At the r²SCAN level, Mg2Ir3Ge (space group R-3m) shows a product of resistivity and electron mean free path along the least favourable axis of 17.1 ×10⁻¹⁶ Ω m².